We ran r2SCAN on HSE06 geometries on a W–Y defect pair (W_Hf–Y_Hf) in monoclinic HfO₂ (charge 0, spin 1/2, about C1 symmetry, nucleus: O with 1 W at 1.96 Å, 1 Hf at 2.04 Å and 1 Y at 2.19 Å, 1.96 Å from the atom with the most spin) and found that its ¹⁷O quadrupolar coupling constant C_Q is -2.93 MHz and its spin-up minus spin-down electron count in the atom's Voronoi cell is 0.027 electrons.

When a N–Cu defect pair (N_O–Cuᵢ) in alpha-Al₂O₃ (charge +3, spin 3/2, about C1 symmetry, nucleus: O with 4 Al at 1.90 to 2.09 Å and 1 Cu at 1.98 Å, 3.9 Å from the atom with the most spin) is calculated with r2SCAN on HSE06 geometries, the ¹⁷O quadrupolar coupling constant C_Q is 2.31 MHz and the spin-up minus spin-down electron count in the atom's Voronoi cell is 0.083 electrons.

When a W–O defect pair (W_Hf–Oᵢ) in HfO₄Zr [#7] (polar orthorhombic phase, Hf and Zr in alternate (001) planes, charge +1, spin 1/2, about C1 symmetry, nucleus: O with 1 Hf at 1.97 Å and 2 Zr at 2.01 to 2.08 Å, 2.48 Å from the atom with the most spin) is calculated with r2SCAN on HSE06 geometries (remark: this charge is never the stable one), the ¹⁷O quadrupolar coupling constant C_Q is 1.00 MHz and the spin-up minus spin-down electron count in the atom's Voronoi cell is 0.015 electrons.